Simulation summary

Calculations on O at the Σ17 (530)[001] symmetric tilt grain boundary in bcc Mo (one solute atom per 0.87 nm²) with r²SCAN (remark: not checked against measurements) yield a FS segregation energy with the solute in its most stable site on either fracture surface, interstitial site in bulk Mo as zero (negative = bound) of -4.63 eV.

Calculations on O segregant at the coincidence interface between Mo(110) and β-Si₃N₄(0001) (one solute atom per 1.05 nm², matched at 15:2 surface cells, rotated by 19.5°, Si3N4 strained by 3.6% and 1.5%) with r²SCAN (remark: not checked against measurements; an idealized interface, with no sites tried inside the Si3N4; the fracture surfaces are metastable; includes a transfer of charge that parted faces wouldn't have) yield an energy to move a solute from an interstitial site in bulk Mo to the Si₃N₄ fracture surface (negative if bound) of -0.83 eV.